First-principles data

We ran DFT-HSE06 on Mn6NiAs2 (space group P-62m) (remark: doubtful) and found that its formation energy per atom is -0.2 eV atom⁻¹. We ran DFT-r2SCAN on Ta3MoCo2Cu2 (space group P4mm) and found that its formation energy per atom is 0.1 eV atom⁻¹. We ran DFT (LDA) on Ta6NiAl (space group Pm-3) (remark: doubtful: it includes the strain energy of another functional's geometry) and found that its formation energy per atom is -0.1 eV atom⁻¹. When RhCo2Ir2Al5 (space group P4/mmm) is calculated with MACE-MPA-0 (machine-learned potential), the formation energy per atom is -0.8 eV atom⁻¹. We ran DFT-HSE06 on Ba4YSbO8 (space group Cmmm) and found that its formation energy per atom is -2.8 eV atom⁻¹. We ran DFT-PBEsol on TlPtPO6 (space group P312) and found that its formation energy per atom is -1.2 eV atom⁻¹. We ran DFT-r2SCAN on Cd3Sn2Se3TeS (space group Cm) and found that its formation energy per atom is -0.5 eV atom⁻¹. We ran DFT-PBEsol on V2PtPdGa2 (space group P-6m2) (remark: not the ground state; doubtful) and found that its formation energy per atom is -0.4 eV atom⁻¹. When B1 GeC is calculated with MS2 (remark: doubtful: it includes the strain energy of another functional's geometry), the formation energy per atom is 1.2 eV atom⁻¹. When PbZnSe2 (space group Pmc21) is calculated with DFT-HSE06, the formation energy per atom is -0.6 eV atom⁻¹. We ran DFT-r2SCAN on Mg3PtAu2 (space group P4/mmm) and found that its formation energy per atom is -0.7 eV atom⁻¹. When Li3AgSc4Se8 (space group P-3m1) is calculated with DFT (LDA) (remark: doubtful: it includes the strain energy of another functional's geometry), the formation energy per atom is -1.5 eV atom⁻¹.